Calculated properties

compound; symmetry; system; method; computed lowest direct bandgap [eV]
CdZn2Se3; P3m1; +1.5% uniaxial strain along [11-20]; PBE; 0.677
LaBiAl2O6; I-42m, no. 121; -; SCAN; 2.922
Sr3Hf2ZrO9; P4/mmm; +3% biaxial strain in the (001) plane, other dimensions held; r2SCAN; 4.178
CdZnTe2; P3m1, no. 156; -0.75% biaxial strain in the (0001) plane; mBJ; 1.779